{"formula": "monoclinic ZrO2", "sg": "P21/c", "case": "F on O's site next to Ga on Zr's site, charge +1, spin 1/2, on the O site with 3 Zr at a mean 2.09 Å, about C1 symmetry, nucleus: Zr with 7 O at 2.03 to 2.30 Å, 2.3 Å from the atom with the most spin", "xc": "DD-PBE0 on HSE06 geometries", "remark": "a lower, rearranged state exists; the isotropic part is numerically unsure by about 3 MHz; the isotropic part lacks core polarization", "isotropic ⁹¹Zr hyperfine coupling a [MHz]": 7.58}
{"formula": "HfZrO4", "sg": "Pc", "case": "La on Hf's site next to interstitial H, polar orthorhombic phase, Hf and Zr in alternate (001) planes, charge +1, spin 1/2, about C1 symmetry, nucleus: Zr with 7 O at 2.01 to 2.35 Å, 2.11 Å from the atom with the most spin", "xc": "DD-PBE0 on HSE06 geometries", "remark": "a lower, rearranged state exists; the isotropic part is numerically unsure by about 3 MHz; the isotropic part lacks core polarization", "isotropic ⁹¹Zr hyperfine coupling a [MHz]": 14.1}